First-principles data

formula, symmetry, system, theory, remark, ΔEf [eV]
TaNb3AsP3, Cm, "neutral As-on-Nb antisite (site 1 of 6), 32-atom cell, from the pure elements", vdW-DF3-opt1, doubtful: it includes the strain energy of another functional's geometry, 4.4
Ge7Si3C4, Cm, "neutral Ge-on-Si antisite (next to 3 Ge and 1 Si), 42-atom cell, from the pure elements", DFT (PBEsol), -, 0.2
In₅GaNAs₅, P1, "neutral Ga-on-In antisite (site 5 of 5), 24-atom cell, from the pure elements", r2SCAN meta-GGA, -, -0.3
GeSi₇, R3m, "neutral Si-on-Ge antisite (site 1 of 2), 48-atom cell, Ge-rich", HSE06 hybrid DFT, doubtful: it includes the strain energy of another functional's geometry, -0.1
RbTe, Pbam, "neutral interstitial Te, 32-atom cell, Te-rich", MS0, doubtful: it includes the strain energy of another functional's geometry, 1.3
Fe₂Pt₃Al, Cmmm, "neutral Al-on-Fe antisite (site 1 of 3), 36-atom cell, from the pure elements", r2SCAN meta-GGA, doubtful: it includes the strain energy of another functional's geometry, -1.7
TiRhPdCu, Pmmm, "neutral Ti-on-Cu antisite, 32-atom cell, from the pure elements", DFT (PBEsol), -, 0.3
AuAsTe, Pca21, "neutral Te vacancy, 24-atom cell, from the pure elements", r2SCAN+rVV10, doubtful: it includes the strain energy of another functional's geometry, 2.4
Pu₂O₂S, P3̄m1, "neutral O vacancy, 30-atom cell, from the pure elements", DFT (PBEsol), doubtful, 5.2
Sn₂PtS₄Se₂, -, "neutral Se vacancy (next to 1 Pt and 2 Sn) in a sheet, 27-atom cell, from the pure elements", r2SCAN meta-GGA, -, 1.6
Cd₃HgZn₂Te₆, P3m1, "neutral Cu at an interstitial site, 36-atom cell, from the pure elements", PET-OMat-S (machine-learned potential), -, 1.2
SrMgPd₂Ga, I4̄m2, "neutral Pd vacancy, 25-atom cell, from the pure elements", r2SCAN meta-GGA, -, 1.6
Lu₂Te₃, R3̄, "neutral Cu at an interstitial site, 30-atom cell, Te-rich", PET-OMat-S (machine-learned potential), -, 0.9
Ca₂AgZn₅, P2₁/m, "neutral interstitial Ag, 32-atom cell, from the pure elements", HSE06 hybrid DFT, doubtful: it includes the strain energy of another functional's geometry, 0.5
Sc₆IrSb₂, P31m, "neutral Sb vacancy, 27-atom cell, from the pure elements", rev-vdW-DF2, doubtful: it includes the strain energy of another functional's geometry, 3.7
CaPdIn, P31m, "neutral N at an interstitial site, 27-atom cell, from the pure elements", r2SCAN meta-GGA, -, 0.4
VRh₂Ga, P4/mmm, "neutral Ga-on-Rh antisite, 32-atom cell, from the pure elements", r2SCAN+SOC, -, 1.1
WPt₆Zn, P4/mmm, "neutral Pt vacancy (next to 8 Pt, 2 W and 2 Zn), 32-atom cell, from the pure elements", DFT-LDA, doubtful: it includes the strain energy of another functional's geometry, 2.4
In₂Ga₃P₃S₃, Pm, "neutral Ga vacancy (next to 3 P and 1 S), 33-atom cell, from the pure elements", r2SCAN meta-GGA, -, 4.4
VB, Pnma, "neutral N interstitial, 32-atom cell, V-rich", r2SCAN meta-GGA, -, 2.1
SrRuGe₃, P6₃/mmc, "neutral interstitial Ge, 30-atom cell, from the pure elements", optB88-vdW, doubtful: it includes the strain energy of another functional's geometry, 3.6
AuCuIn2Sn4, P3m1, "neutral In-on-Cu antisite, 32-atom cell, from the pure elements", SG4, doubtful: it includes the strain energy of another functional's geometry, 0.2
Y₃Ir₂Ga₉, C2/m, "neutral Ir vacancy, 28-atom cell, from the pure elements", r2SCAN meta-GGA, -, 1.2
GaAl₆P₄As₃, R3m, "neutral As vacancy (site 1 of 3), 42-atom cell, from the pure elements", SOGGA, doubtful: it includes the strain energy of another functional's geometry, 3.7